{"formula": "cubic LiZrPdAl", "sg": "F-43m", "xc": "PBEsol", "remark": "doubtful", "hole mass (harmonic mean over directions) [m_e]": 0.889}
{"formula": "hexagonal NaRbTe", "sg": "P-62m", "xc": "r2SCAN", "hole mass (harmonic mean over directions) [m_e]": 1.023}
{"formula": "rhombohedral FrRb₂Ag₃As₂", "sg": "R-3m", "xc": "MS0", "hole mass (harmonic mean over directions) [m_e]": 0.808}
{"formula": "cubic ZrRhAs", "sg": "F-43m", "xc": "SCAN", "hole mass (harmonic mean over directions) [m_e]": 0.337}